Computed values

water-solvated [Ta(HCO3)(OH)4(H2O)] complex, distorted octahedral, singlet, ligand bound by 1 O, protonated at O; ligand, in any protonation state: carbonate
functional: B3LYP-D4/C-PCM with no outer waters
bond length from Ta to the ligand's O: 2.049 Å
shortest bond length from Ta to hydroxide: 1.916 Å
longest bond length from Ta to hydroxide: 2.006 Å
bond length from Ta to water: 2.290 Å